Computed values

crystal, space group, case, theory, remark, result
CaLaAuGa, F-43m, -, r²SCAN, -, formation energy -0.72 eV/atom
In4NP3, R3m, (0001) plane strained biaxially by +3%, PET-OMAD-S (machine-learned potential), -, lowest optical phonon at the zone centre (negative if imaginary) 42.46 cm⁻¹
BeGePAs, I2_12_12_1, -, PBEsol, -, hole mass (harmonic mean over directions) 0.215 m_e; shear modulus (Hill average) 58.90 GPa; Young's modulus (Hill average) 142.7 GPa; Poisson's ratio (Hill average) 0.211; longitudinal speed of sound in a polycrystal 6.167 km/s
ZnTiN2, P3m1, -, r2SCAN+D3(BJ)-ATM, -, volume 10.5 Å³/atom
MgPbSSe, C2/m, -, PBEsol, -, formation energy -0.91 eV/atom
fluorite-type PtAl2, Fm-3m, -, PBEsol, without LO-TO splitting, highest zone-center phonon 298 cm-1
NaLi2SbBr6, R-3, -, r²SCAN, -, static dielectric constant 12.6
Sc2PbHfO6, R3, cell parameters taken from Sc2PbTiO6, HSE06, -, calculated band gap 4.38 eV
CuAgIn2S4, I-4, -, PBEsol, -, transverse speed of sound in a polycrystal 2.050 km/s; elastic Debye temperature 244.4 K
Sn2SiGe5, Cm, +3% biaxial strain in the (001) plane, vdW-DF2, without LO-TO splitting, highest zone-center phonon 297 cm-1
Cs2PbZnF6, Fm-3m, -, PET-MAD-S 1.6+D3(BJ) (machine-learned potential), -, longitudinal speed of sound in a polycrystal 3.939 km/s; transverse speed of sound in a polycrystal 2.041 km/s; elastic Debye temperature 259.8 K
Pb2GeSn, P3m1, "-2.4% (0001) biaxial strain, out-of-plane dimension fixed", PBEsol, -, "density of states within about 0.2 eV of the Fermi level 0.176 states/eV per atom; energy relative to the unstrained cell 11.69 meV/atom; mean in-plane stress, positive in tension -2.380 GPa"
Heusler MnCo2Ti, -, cell parameters taken from MnCo2Sn, r²SCAN, doubtful, lowest optical phonon at the zone centre (negative if imaginary) 209.6 cm⁻¹
CaBa2Br6, R-3m, -, rVV10, -, bulk modulus 17 GPa
ScLaAl2Si2, P-3m1, -, HSE06, -, calculated band gap 0.00 eV
Mg6GeO8, Fm-3m, -, r²SCAN, -, formation energy -2.83 eV/atom